Calculated properties

At the GGA-PBEsol level, Fr2ScInI6 (space group Fm-3m) shows an elastic constant C44 of 2.77 GPa, a Poisson's ratio νH in the Hill approximation of 0.328, an isotropic aggregate VP of 2.151 km/s, a transverse wave speed cT in a polycrystalline solid of 1.088 km/s and a Debye temperature from elastic constants of 102.0 K.